According to r2SCAN molecular dynamics, one impact of a neutral 5 eV H atom on Si(100)-(2×1):F with one F per dimer Si atom (incident along the normal, on a line that passes 1.31 Å from Si 2.5 Å below the top and 0.63 Å from Si 3.9 Å below the top, slab at 0 K, depths below the host's highest atom, negative above it) (remark: one trajectory, not a mean) has a potential energy change ΔV at 12.5 fs along the trajectory of -0.29 eV, a potential energy change ΔV at 14.4 fs along the trajectory of -0.41 eV, a potential energy change ΔV at 21.9 fs along the trajectory of 4.34 eV, a potential energy change ΔV at 30.6 fs along the trajectory of 0.05 eV, a potential energy change ΔV at 37.3 fs along the trajectory of 0.69 eV and a potential energy change ΔV at 46.4 fs along the trajectory of 0.70 eV.